Ba4Zn3CdSn4 (Imm2) by HISS (remark: doubtful: the cell and its end members may not have kept one structure) -> energy of mixing from BaZnSn and BaCdSn in the P63/mmc structure 5.290 meV/atom
Ba4ZnCd3Sn4 (Imm2) by r2SCAN+SOC (remark: doubtful: it includes the strain energy of another functional's geometry) -> energy of mixing from BaZnSn and BaCdSn in the P63/mmc structure 5.715 meV/atom